Relaxed structures from a DFT study of interstitial O near the interface of SiO2 on Si0.75Ge0.25(001) strained to Si

They can include metastable forms and reference structures, such as a clean host or a free molecule. Learned potentials proposed many of the starting structures, and made any amorphous part.

A periodic cell (Ge20H6O70Si113, charge -2), relaxed in r2SCAN:
209
Lattice="10.8886 0 0 0 10.8886 0 0.5327 0.1803 30.2467" pbc="T T T"
O 2.809 8.206 0.188
O 8.3 2.722 0.271
Si 1.65 7.111 0.598
Si 3.942 9.34 0.594
Si 1.283 1.314 0.689
Si 4.432 4.07 0.669
Si 7.458 7.407 0.727
Si 9.152 9.136 0.729
Si 7.229 1.564 0.763
Si 9.421 3.801 0.81
Si 2.819 5.409 1.829
Si 8.307 5.548 1.949
Si 5.583 8.218 1.919
Si 2.823 0.055 1.951
Si 0.095 8.22 1.969
Si 5.69 2.751 2.105
Si 8.292 10.861 2.097
Si 10.917 2.624 2.16
Si 4.206 6.783 3.237
Si 4.204 1.394 3.338
Si 1.496 4.075 3.301
Si 1.472 9.572 3.333
Si 7.004 4.169 3.401
Si 9.692 6.816 3.363
Si 6.85 9.554 3.397
Si 9.609 1.294 3.514
Si 2.872 8.179 4.637
Si 2.865 2.765 4.704
Ge 0.135 5.415 4.744
Ge 5.527 5.459 4.736
Si 8.291 8.192 4.702
Si 8.312 2.77 4.779
Ge 0.122 10.833 4.832
Ge 5.503 10.901 4.789
Ge 1.515 1.4 6.149
Si 4.186 4.084 6.145
Ge 1.534 6.838 6.112
Ge 6.94 6.845 6.14
Si 4.152 9.494 6.139
Ge 6.926 1.413 6.164
Si 9.665 4.066 6.177
Si 9.607 9.483 6.178
Si 5.541 2.758 7.538
Si 2.863 5.449 7.529
Si 8.299 5.433 7.515
Si 5.541 8.192 7.529
Si 11 8.155 7.517
Si 2.841 10.873 7.525
Si 8.288 10.888 7.536
Si 11.012 2.728 7.557
Si 4.183 1.38 8.865
Si 9.633 1.368 8.91
Si 1.512 4.071 8.889
Si 6.944 4.081 8.889
Si 4.2 6.825 8.904
Si 9.648 6.794 8.873
Si 1.472 9.512 8.877
Si 6.914 9.536 8.89
Si 8.293 8.161 10.216
Si 2.878 2.735 10.265
Si 8.291 2.742 10.283
Ge 5.567 5.429 10.284
Ge 10.997 5.403 10.264
Si 2.843 8.196 10.265
Ge 5.522 10.909 10.266
Ge 10.988 10.854 10.288
Si 9.592 9.469 11.646
Ge 1.528 1.364 11.672
Ge 6.889 1.412 11.702
Si 4.216 4.057 11.692
Si 9.648 4.058 11.693
Ge 1.508 6.79 11.667
Ge 6.972 6.823 11.688
Si 4.159 9.56 11.671
Si 11.029 2.711 13.037
Si 10.934 8.099 13.008
Si 5.547 8.225 12.985
Si 8.221 10.819 12.989
Si 2.906 5.426 13.058
Si 8.327 5.42 13.09
Si 2.853 10.893 13.126
Si 5.531 2.769 13.165
Si 9.606 1.285 14.256
Si 1.42 9.424 14.318
Si 1.546 4.048 14.39
Si 4.261 6.876 14.364
Si 6.868 9.515 14.416
Si 6.969 4.127 14.504
Si 9.638 6.79 14.49
Si 4.179 1.395 14.561
Si 10.893 10.74 15.591
Si 8.362 2.639 15.706
Si 2.809 8.149 15.702
Ge 11.083 5.397 15.803
Ge 5.763 5.74 15.836
Si 8.247 8.198 15.787
Si 3.017 2.963 15.923
Ge 5.56 10.877 15.911
O 1.066 0.849 16.341
Si 10.08 3.601 16.969
Si 7.282 1.129 17.141
Si 4.205 4.583 17.063
Si 1.809 6.559 17.108
Si 3.961 9.565 17.14
Si 9.405 9.726 17.073
O 2.315 2.622 17.421
Si 0.809 1.998 17.46
Ge 6.93 7.169 17.495
O 3.023 5.586 17.625
O 8.366 10.882 17.624
H 3.016 10.511 17.795
O 5.006 3.933 18.312
H 9.689 3.98 18.335
O 6.766 1.96 18.433
O 1.103 7.201 18.415
O 9.993 8.935 18.373
Si 5.355 8.543 18.688
O 11.196 1.276 18.804
O 7.559 4.421 18.996
Si 6.316 3.377 19.083
O 9.593 6.39 19.125
Si 10.626 7.652 19.158
Si 8.013 5.968 19.317
O 5.943 9.875 19.453
O 4.846 7.514 19.851
Si 10.938 1.286 20.412
O 5.865 3.121 20.584
O 11.046 8.144 20.626
O 9.355 1.258 20.777
O 0.726 2.642 20.939
O 7.676 6.234 20.851
O 0.7 10.787 20.948
O 4.633 0.827 20.963
Si 5.651 10.46 20.96
O 3.295 3.042 21.216
Si 4.731 2.37 21.467
Si 4.675 7.689 21.488
O 7.042 11.014 21.519
Si 10.906 9.448 21.591
O 1.643 5.029 21.688
O 9.317 9.726 21.733
Si 1.838 3.411 21.83
O 3.135 7.299 21.804
O 4.961 9.259 21.789
Si 8.597 0.281 21.865
O 5.686 6.771 22.318
Si 7.171 6.079 22.423
Si 2.352 6.148 22.64
O 6.925 4.498 22.77
O 5.209 2.507 22.997
O 0.737 9.194 22.986
O 8.774 0.893 23.322
O 1.626 2.856 23.325
O 3.493 5.325 23.437
O 8.234 6.666 23.409
O 1.302 6.772 23.679
Si 6.234 3.486 23.82
H 2.045 3.287 24.08
Si 0.602 8.144 24.227
O 7.255 2.558 24.634
O 7.221 8.534 24.555
O 10 7.937 24.653
Si 8.137 1.196 24.792
O 5.379 4.339 24.904
Si 3.996 5.157 24.957
Si 8.435 7.474 24.976
O 1.479 8.743 25.437
O 7.296 10.885 25.384
O 2.814 4.237 25.606
O 9.438 1.569 25.69
O 8.604 5.906 25.721
O 4.149 6.571 25.686
Si 7.09 9.34 26.087
O 5.467 8.866 26.297
H 2.961 10.614 26.251
O 0.8 2.774 26.444
O 8.28 8.276 26.554
Si 2.183 9.453 26.694
Si 4.56 7.681 26.816
Si 10.169 2.351 26.87
Si 2.081 3.626 26.901
O 9.371 3.722 27.21
Si 8.936 5.32 27.158
O 3.165 8.335 27.373
O 3.134 2.66 27.653
O 5.343 4.146 27.726
O 1.059 10 27.75
O 7.033 10.17 27.696
O 1.678 4.845 27.879
O 10.195 6.098 27.893
O 5.386 1.439 27.971
O 5.296 6.8 27.989
O 10.341 1.284 28.111
O 7.631 5.408 28.135
Si 4.614 2.805 28.279
Si 6.057 5.448 28.411
Si 6.202 0.191 28.652
Si 0.554 5.586 28.763
Si 11.011 10.838 28.752
O 9.923 9.833 29.436
O 1.328 6.781 29.549
H 7.716 7.361 29.54
O 5.086 10.221 29.523
O 7.156 0.95 29.755
O 10.889 4.506 29.843
O 4.466 3.075 29.888
H 2.359 2.499 30.021
O 5.859 5.304 30.039
O 0.994 0.399 30.055

A periodic cell (Ge20H6O70Si113), relaxed in r2SCAN:
209
Lattice="10.8886 0 0 0 10.8886 0 0.5327 0.1803 30.2467" pbc="T T T"
O 2.84 8.196 0.193
O 8.339 2.711 0.284
Si 1.696 7.093 0.64
Si 1.291 1.234 0.718
Si 4.403 4.059 0.673
Si 3.962 9.315 0.668
Si 7.275 1.551 0.789
Si 7.457 7.354 0.785
Si 9.162 9.051 0.774
Si 9.449 3.762 0.915
Si 2.83 5.392 1.867
Si 2.846 0.036 1.996
Si 8.313 5.511 2.005
Si 0.111 8.176 1.998
Si 5.595 8.19 1.967
Si 5.686 2.729 2.08
Si 8.317 10.826 2.095
Si 0.065 2.568 2.203
Si 1.503 4.06 3.327
Si 4.207 6.765 3.269
Si 4.218 1.392 3.356
Si 6.983 4.141 3.411
Si 9.699 6.796 3.399
Si 1.471 9.552 3.354
Si 6.863 9.553 3.412
Si 9.617 1.255 3.534
Si 2.876 2.763 4.72
Si 2.87 8.167 4.65
Si 8.298 8.194 4.714
Si 8.309 2.75 4.773
Ge 0.141 5.401 4.765
Ge 5.525 5.445 4.752
Ge 5.518 10.904 4.798
Ge 0.126 10.811 4.855
Ge 1.508 1.407 6.146
Ge 1.526 6.842 6.123
Ge 6.926 6.858 6.13
Si 4.149 9.501 6.126
Ge 6.925 1.422 6.174
Si 4.178 4.091 6.162
Si 9.649 4.063 6.169
Si 9.599 9.485 6.198
Si 11 2.739 7.545
Si 5.541 2.774 7.541
Si 2.855 5.465 7.536
Si 8.284 5.451 7.485
Si 5.528 8.207 7.518
Si 10.995 8.163 7.524
Si 2.839 10.88 7.502
Si 8.283 10.905 7.542
Si 4.168 1.388 8.836
Si 9.619 6.805 8.848
Si 9.621 1.398 8.906
Si 1.49 4.091 8.875
Si 6.931 4.131 8.87
Si 4.18 6.86 8.9
Si 1.469 9.54 8.859
Si 6.894 9.559 8.875
Si 2.863 2.746 10.222
Ge 10.959 5.423 10.233
Si 8.278 8.19 10.185
Ge 5.499 10.933 10.244
Si 8.282 2.807 10.253
Ge 5.553 5.479 10.269
Si 2.819 8.232 10.26
Ge 10.999 10.894 10.263
Ge 6.851 1.496 11.628
Si 4.182 4.087 11.627
Ge 1.434 6.833 11.623
Si 9.59 9.511 11.586
Ge 1.517 1.413 11.66
Si 9.635 4.097 11.694
Ge 6.947 6.888 11.67
Si 4.131 9.607 11.664
Si 8.238 10.933 12.846
Si 2.812 5.423 12.948
Si 11.026 2.755 13.039
Si 10.89 8.153 12.995
Si 5.527 8.293 12.978
Si 5.491 2.828 13.114
Si 8.307 5.488 13.058
Si 2.831 10.953 13.123
Si 9.598 1.309 14.215
Si 4.148 6.855 14.198
Si 1.381 9.485 14.299
Si 6.889 9.723 14.274
Si 1.512 4.113 14.409
Si 6.957 4.165 14.432
Si 4.13 1.506 14.545
Si 9.576 6.864 14.49
Si 8.385 2.712 15.631
Si 2.793 8.162 15.589
Si 10.844 10.762 15.604
Ge 5.606 5.706 15.671
Si 8.174 8.387 15.675
Ge 5.63 0.202 15.828
Ge 11.049 5.485 15.814
Si 2.975 3.028 15.975
O 1 0.908 16.334
Si 4.454 9.271 16.745
Ge 6.27 7.678 16.872
Si 10.034 3.677 16.973
Si 4.171 4.651 17.114
Si 1.804 6.65 17.094
Si 9.332 9.787 17.118
Si 7.334 1.31 17.156
Si 0.75 2.031 17.477
O 2.257 2.65 17.459
O 8.352 0.117 17.672
O 2.993 5.668 17.653
H 3.963 9.536 18.123
H 9.47 4.048 18.286
O 6.932 2.282 18.417
O 5.026 4.117 18.394
O 1.079 7.32 18.385
O 9.866 8.924 18.415
O 11.17 1.225 18.802
Si 6.219 8.079 19.146
Si 6.353 3.609 19.164
Si 10.629 7.71 19.193
O 7.443 4.831 19.286
O 9.705 6.368 19.374
O 6.155 9.687 19.503
O 4.909 7.399 19.853
O 7.505 7.484 19.923
Si 8.248 6.051 20.029
Si 10.972 1.273 20.404
O 5.901 3.15 20.639
O 11.102 8.231 20.648
O 9.397 1.232 20.822
O 4.793 0.716 20.89
O 0.76 2.646 20.878
Si 5.786 10.328 20.958
O 0.773 10.832 21.046
O 3.346 2.857 21.273
Si 4.821 2.249 21.446
Si 4.767 7.563 21.464
O 1.763 4.947 21.647
O 8.305 5.747 21.616
O 7.125 10.906 21.628
Si 11.009 9.479 21.666
Si 1.889 3.322 21.806
O 3.238 7.228 21.848
O 5.13 9.113 21.831
Si 8.666 0.29 21.933
O 9.441 9.76 21.964
O 5.789 6.535 22.182
Si 2.466 6.035 22.611
Si 7.159 5.898 22.76
O 5.302 2.302 22.993
O 0.853 9.119 23.053
O 1.579 2.8 23.3
O 6.921 4.406 23.314
O 8.767 1.01 23.37
O 3.592 5.196 23.421
O 1.428 6.65 23.679
O 7.639 6.894 23.936
Si 6.105 3.23 24.049
H 1.881 3.279 24.079
Si 0.718 8.001 24.211
O 10.068 7.663 24.513
Si 8.13 1.074 24.846
O 7.085 2.301 24.928
Si 3.887 4.989 24.984
O 5.084 3.927 25.087
Si 8.691 7.132 25.134
O 7.367 10.565 25.18
O 2.545 4.294 25.575
O 1.398 8.541 25.558
O 4.206 6.415 25.659
O 9.346 1.362 25.868
O 8.888 5.692 25.859
O 5.577 8.687 26.007
H 2.884 10.52 26.108
O 8.127 8.241 26.183
Si 7.009 9.418 26.268
O 0.766 2.622 26.481
Si 4.639 7.563 26.718
Si 2.207 9.359 26.694
Si 2.021 3.539 26.904
Si 10.18 2.155 26.989
O 3.324 8.319 27.288
O 9.395 3.521 27.386
Si 9.049 5.107 27.354
O 3.203 2.623 27.501
O 5.388 4.135 27.726
O 6.964 10.153 27.714
O 1.173 9.886 27.829
O 5.465 6.805 27.894
O 5.403 1.427 27.998
O 1.675 4.691 27.967
O 10.246 5.98 28.031
O 10.406 1.104 28.201
O 7.677 5.34 28.161
Si 4.613 2.811 28.261
Si 6.097 5.415 28.435
Si 6.182 0.222 28.756
Si 0.642 5.506 28.892
Si 11.084 10.668 28.855
O 9.961 9.646 29.431
O 1.443 6.745 29.54
H 7.705 7.322 29.595
O 5.122 10.199 29.573
O 7.252 0.937 29.723
O 4.389 3.109 29.844
H 2.296 2.328 29.918
O 10.976 4.477 29.99
O 5.826 5.312 30.033
O 1 0.226 30.183

A periodic cell (Ge20H6O70Si113), relaxed in r2SCAN:
209
Lattice="10.8886 0 0 0 10.8886 0 0.5327 0.1803 30.2467" pbc="T T T"
O 2.819 8.188 0.159
O 8.33 2.705 0.262
Si 1.661 7.095 0.605
Si 3.939 9.31 0.636
Si 1.278 1.262 0.71
Si 4.394 4.099 0.656
Si 7.253 1.56 0.774
Si 7.452 7.365 0.768
Si 9.143 9.085 0.754
Si 9.445 3.769 0.858
Si 2.811 5.408 1.856
Si 5.583 8.195 1.947
Si 2.829 0.032 1.972
Si 8.321 5.516 1.977
Si 0.098 8.194 1.974
Si 5.681 2.757 2.063
Si 8.296 10.84 2.096
Si 0.055 2.595 2.186
Si 4.215 1.393 3.331
Si 1.503 4.064 3.325
Si 4.205 6.768 3.262
Si 1.472 9.547 3.345
Si 6.998 4.142 3.402
Si 9.703 6.797 3.381
Si 6.855 9.545 3.409
Si 9.617 1.265 3.521
Si 2.88 2.754 4.713
Ge 5.535 5.441 4.744
Si 2.873 8.166 4.653
Si 8.3 8.183 4.709
Si 8.315 2.748 4.778
Ge 0.142 5.404 4.764
Ge 0.127 10.812 4.843
Ge 5.512 10.903 4.79
Ge 1.521 1.391 6.147
Ge 1.54 6.829 6.129
Ge 6.946 6.837 6.138
Si 4.156 9.495 6.137
Ge 6.934 1.404 6.175
Si 4.195 4.073 6.157
Si 9.663 4.052 6.177
Si 9.613 9.47 6.191
Si 5.554 2.753 7.548
Si 2.874 5.443 7.539
Si 8.304 5.428 7.511
Si 11.008 8.148 7.53
Si 5.546 8.19 7.52
Si 2.846 10.87 7.525
Si 8.297 10.882 7.544
Si 11.018 2.721 7.553
Si 4.186 1.376 8.863
Si 9.644 1.367 8.912
Si 1.517 4.064 8.888
Si 6.956 4.086 8.893
Si 4.21 6.83 8.904
Si 9.653 6.783 8.873
Si 1.481 9.514 8.883
Si 6.917 9.529 8.886
Si 8.299 8.158 10.207
Si 2.885 2.734 10.264
Si 8.31 2.752 10.281
Ge 5.578 5.44 10.284
Ge 11.004 5.396 10.261
Si 2.854 8.2 10.267
Ge 5.523 10.904 10.257
Ge 11.003 10.861 10.293
Si 9.594 9.474 11.629
Ge 1.542 1.37 11.683
Ge 6.886 1.427 11.671
Si 4.217 4.072 11.68
Si 9.674 4.052 11.706
Ge 1.508 6.794 11.655
Ge 6.987 6.829 11.691
Si 4.167 9.566 11.679
Si 8.222 10.845 12.946
Si 2.896 5.43 13.046
Si 10.937 8.108 12.99
Si 5.564 8.235 12.986
Si 11.056 2.712 13.067
Si 5.537 2.784 13.138
Si 8.351 5.424 13.084
Si 2.866 10.904 13.141
Si 9.608 1.267 14.241
Si 4.258 6.875 14.334
Si 1.415 9.425 14.31
Si 1.578 4.06 14.429
Si 6.883 9.565 14.388
Si 6.997 4.108 14.472
Si 9.67 6.79 14.482
Si 4.195 1.437 14.558
Si 10.895 10.741 15.598
Si 8.39 2.634 15.693
Si 2.812 8.15 15.675
Si 8.31 8.271 15.721
Ge 11.115 5.424 15.834
Ge 5.755 5.701 15.767
Ge 5.598 10.942 15.896
Si 3.054 2.978 15.983
O 1.036 0.942 16.265
Si 10.074 3.631 16.977
Si 3.843 9.74 17.015
Si 4.266 4.597 17.121
Si 1.861 6.579 17.139
Si 9.434 9.733 17.122
Si 7.327 1.161 17.175
Ge 6.701 7.421 17.243
Si 0.801 2.019 17.453
O 2.317 2.618 17.464
H 2.865 10.705 17.574
O 3.077 5.607 17.66
O 8.383 10.886 17.673
H 9.595 3.996 18.316
O 5.138 4.056 18.39
O 9.982 8.879 18.412
O 6.858 2.038 18.468
O 1.179 7.246 18.454
Si 5.162 8.716 18.553
O 11.217 1.19 18.765
O 7.315 6.967 18.895
Si 6.401 3.423 19.181
Si 10.694 7.643 19.206
O 7.662 4.439 19.325
O 9.765 6.309 19.308
O 5.88 9.928 19.406
Si 8.22 5.933 19.703
O 4.604 7.649 19.662
Si 10.958 1.264 20.36
O 9.373 1.226 20.737
O 5.872 3.061 20.651
O 11.105 8.185 20.675
O 0.715 2.651 20.847
Si 5.669 10.411 20.944
O 0.738 10.821 21.017
O 4.633 0.753 21.075
O 3.288 2.973 21.253
O 8.141 6.116 21.313
Si 4.633 7.652 21.288
Si 4.727 2.314 21.504
O 7.076 10.934 21.504
O 1.66 4.999 21.625
Si 10.963 9.473 21.64
Si 8.618 0.29 21.836
Si 1.811 3.376 21.778
O 3.133 7.282 21.764
O 5.077 9.142 21.769
O 5.656 6.575 21.919
O 9.379 9.75 21.865
Si 7.062 6.037 22.512
Si 2.394 6.093 22.564
O 5.193 2.471 23.048
O 6.942 4.501 23.01
O 0.773 9.172 23.059
O 8.716 0.993 23.282
O 1.505 2.85 23.272
O 3.537 5.266 23.367
O 1.376 6.699 23.656
O 7.514 6.957 23.77
Si 6.157 3.427 23.931
H 1.918 3.267 24.036
Si 0.62 8.023 24.186
O 9.96 7.659 24.39
Si 8.093 1.171 24.755
O 7.161 2.492 24.777
Si 3.9 5.098 24.922
O 5.267 4.256 24.996
Si 8.553 7.189 24.991
O 7.231 10.731 25.146
O 2.667 4.235 25.536
O 4.063 6.547 25.6
O 1.238 8.532 25.577
O 9.329 1.41 25.769
O 8.736 5.78 25.783
O 8.018 8.346 26.003
O 5.476 8.794 25.978
H 2.737 10.535 25.979
Si 6.917 9.525 26.189
O 0.739 2.681 26.417
Si 2.092 9.399 26.645
Si 4.548 7.653 26.679
Si 10.142 2.217 26.901
Si 2.012 3.57 26.856
O 9.335 3.584 27.26
Si 8.963 5.167 27.262
O 3.238 8.407 27.265
O 3.122 2.631 27.555
O 5.284 4.167 27.69
O 6.933 10.199 27.668
O 1.627 4.778 27.846
O 5.386 6.845 27.817
O 1.098 9.963 27.795
O 5.363 1.456 27.988
O 10.175 6.014 27.957
O 10.339 1.176 28.134
O 7.596 5.364 28.094
Si 4.558 2.83 28.264
Si 6.015 5.455 28.371
Si 6.151 0.244 28.733
Si 0.58 5.532 28.812
Si 11.017 10.752 28.818
O 9.91 9.723 29.417
O 1.379 6.746 29.517
O 5.102 10.198 29.543
H 7.704 7.318 29.578
O 7.218 0.946 29.712
H 2.318 2.373 29.945
O 4.391 3.122 29.853
O 10.929 4.46 29.883
O 5.765 5.363 29.977
O 0.943 0.317 30.135

A periodic cell (Ge20H6O70Si113, charge -1, net moment 1 μB), relaxed in r2SCAN:
209
Lattice="10.8886 0 0 0 10.8886 0 0.5327 0.1803 30.2467" pbc="T T T"
O 2.829 8.2 0.148
O 8.34 2.715 0.257
Si 1.675 7.11 0.619
Si 3.948 9.317 0.649
Si 1.297 1.279 0.727
Si 4.408 4.107 0.671
Si 7.268 1.572 0.788
Si 7.469 7.379 0.788
Si 9.157 9.095 0.768
Si 9.452 3.775 0.874
Si 2.823 5.417 1.863
Si 2.841 0.038 1.983
Si 8.335 5.522 1.99
Si 0.107 8.203 1.986
Si 5.591 8.207 1.957
Si 5.694 2.767 2.076
Si 8.308 10.847 2.105
Si 0.061 2.6 2.196
Si 4.225 1.405 3.338
Si 1.517 4.068 3.328
Si 4.212 6.783 3.27
Si 7.013 4.152 3.414
Si 9.713 6.808 3.392
Si 1.484 9.554 3.356
Si 6.867 9.552 3.418
Si 9.62 1.276 3.535
Si 2.89 2.763 4.712
Ge 5.54 5.448 4.75
Si 2.882 8.173 4.656
Si 8.311 8.191 4.707
Si 8.32 2.758 4.784
Ge 0.148 5.403 4.767
Ge 5.517 10.906 4.795
Ge 0.133 10.818 4.85
Ge 1.549 6.834 6.135
Ge 6.958 6.847 6.145
Si 4.16 9.496 6.144
Ge 1.533 1.4 6.153
Ge 6.941 1.412 6.182
Si 4.2 4.078 6.162
Si 9.668 4.055 6.186
Si 9.616 9.472 6.195
Si 5.552 2.758 7.55
Si 2.879 5.44 7.54
Si 8.309 5.427 7.512
Si 11.007 8.149 7.528
Si 5.546 8.192 7.522
Si 2.851 10.868 7.525
Si 8.301 10.879 7.542
Si 11.019 2.723 7.554
Si 4.186 1.38 8.862
Si 9.643 1.37 8.908
Si 1.522 4.063 8.888
Si 6.961 4.085 8.891
Si 4.209 6.834 8.902
Si 9.651 6.788 8.872
Si 1.486 9.51 8.878
Si 6.922 9.528 8.885
Si 8.298 8.157 10.203
Si 2.884 2.732 10.261
Si 8.311 2.751 10.274
Ge 5.574 5.435 10.278
Ge 11.001 5.393 10.256
Si 2.854 8.2 10.26
Ge 5.521 10.901 10.253
Ge 10.997 10.854 10.285
Si 9.59 9.468 11.629
Ge 1.536 1.367 11.678
Ge 6.888 1.426 11.669
Si 9.67 4.049 11.702
Si 4.214 4.067 11.678
Ge 1.509 6.792 11.651
Ge 6.984 6.828 11.687
Si 4.161 9.566 11.675
Si 8.22 10.838 12.941
Si 2.892 5.421 13.041
Si 10.931 8.104 12.982
Si 5.554 8.232 12.978
Si 11.047 2.709 13.06
Si 5.529 2.778 13.133
Si 8.346 5.418 13.077
Si 2.86 10.898 13.133
Si 9.602 1.263 14.237
Si 4.249 6.872 14.328
Si 1.408 9.421 14.303
Si 1.573 4.054 14.422
Si 6.875 9.56 14.381
Si 4.186 1.434 14.549
Si 6.99 4.104 14.465
Si 9.662 6.787 14.473
Si 10.885 10.733 15.591
Si 8.38 2.628 15.687
Si 2.803 8.146 15.67
Si 8.301 8.266 15.713
Ge 11.107 5.418 15.826
Ge 5.746 5.696 15.76
Ge 5.587 10.937 15.89
Si 3.047 2.974 15.975
O 1.029 0.924 16.273
Si 10.065 3.625 16.968
Si 3.836 9.732 17.014
Si 4.258 4.594 17.113
Si 1.852 6.572 17.131
Si 9.422 9.727 17.113
Si 7.317 1.155 17.169
Ge 6.696 7.413 17.236
Si 0.794 2.016 17.444
O 2.309 2.614 17.461
H 2.864 10.694 17.59
O 3.067 5.601 17.66
O 8.373 10.88 17.673
H 9.596 3.984 18.314
O 5.13 4.053 18.387
O 9.97 8.874 18.41
O 6.849 2.03 18.469
O 1.171 7.24 18.452
Si 5.162 8.709 18.544
O 11.215 1.2 18.77
O 7.308 6.958 18.897
Si 6.392 3.417 19.174
Si 10.686 7.639 19.197
O 7.655 4.43 19.332
O 9.76 6.303 19.311
O 5.878 9.92 19.407
Si 8.214 5.926 19.701
O 4.606 7.645 19.664
Si 10.953 1.265 20.359
O 5.86 3.059 20.648
O 9.368 1.223 20.739
O 11.097 8.182 20.669
O 0.706 2.646 20.868
Si 5.668 10.404 20.942
O 0.733 10.819 21.015
O 4.632 0.746 21.079
O 3.281 2.959 21.273
O 8.14 6.11 21.314
Si 4.635 7.648 21.286
Si 4.726 2.306 21.507
O 7.074 10.928 21.508
O 1.662 4.994 21.634
Si 10.96 9.469 21.634
Si 8.615 0.287 21.838
Si 1.805 3.371 21.794
O 3.135 7.278 21.766
O 5.077 9.138 21.772
O 5.657 6.573 21.925
O 9.377 9.748 21.87
Si 7.064 6.035 22.514
Si 2.397 6.091 22.569
O 5.202 2.461 23.049
O 6.942 4.498 23.014
O 0.778 9.169 23.051
O 8.716 0.993 23.283
O 1.496 2.856 23.291
O 3.539 5.265 23.373
O 1.378 6.699 23.66
O 7.518 6.954 23.773
Si 6.16 3.423 23.933
H 1.903 3.281 24.055
Si 0.623 8.027 24.184
O 9.962 7.667 24.382
Si 8.104 1.174 24.76
O 7.168 2.492 24.78
Si 3.906 5.101 24.929
O 5.266 4.247 24.997
Si 8.559 7.192 24.993
O 7.247 10.734 25.156
O 2.668 4.25 25.546
O 4.085 6.553 25.594
O 1.24 8.539 25.573
O 9.347 1.423 25.763
O 8.753 5.784 25.782
O 8.026 8.349 26.005
O 5.487 8.802 25.986
H 2.751 10.531 25.971
Si 6.928 9.531 26.204
O 0.753 2.691 26.427
Si 2.099 9.403 26.644
Si 4.56 7.657 26.683
Si 10.154 2.225 26.907
Si 2.025 3.58 26.873
O 9.344 3.591 27.256
Si 8.98 5.176 27.268
O 3.242 8.404 27.257
O 3.144 2.641 27.553
O 5.306 4.173 27.69
O 6.946 10.206 27.678
O 5.397 6.848 27.818
O 1.107 9.976 27.785
O 1.643 4.785 27.863
O 5.379 1.462 27.99
O 10.197 6.02 27.951
O 10.345 1.179 28.131
O 7.611 5.38 28.09
Si 4.579 2.838 28.272
Si 6.031 5.461 28.381
Si 6.163 0.252 28.749
Si 0.592 5.542 28.829
Si 11.034 10.762 28.826
O 9.934 9.733 29.425
O 1.391 6.758 29.525
O 5.112 10.206 29.549
H 7.714 7.327 29.599
O 7.23 0.961 29.72
O 4.411 3.133 29.855
O 10.929 4.47 29.888
H 2.336 2.402 29.972
O 5.781 5.368 29.981
O 0.978 0.339 30.121
